DFT results

Q: What does RPBE//rev-vdW-DF2 give for the reaction H2O* + F* → HF* + OH* on Mo(110) precovered with 10.7 F per nm² (surface cell area 1.12 nm²) (remark: not checked against measurements; the layer rearranges into a higher form than its reference, and a lower one may exist; an adsorbed state may be short-lived; the layer has a lower arrangement that the search missed)?
A: The energy change of the surface reaction, each species adsorbed on its own is 0.29 eV.

Task: estimate the rev-vdW-DF2//r2SCAN+rVV10 result for the etch step *RuCl + *Cl → RuCl2(g) (the Ru is an adatom, and takes Cl from the terrace) on Ru(0001) with a terrace Cl density of 4.0 per nm² (1.01 nm² surface cell) (remark: not checked against measurements; the open-shell product is less sure).
Answer: net reaction energy after product desorption 5.10 eV and negative of the adsorption energy of the gaseous product in its most stable adsorbed form found 5.25 eV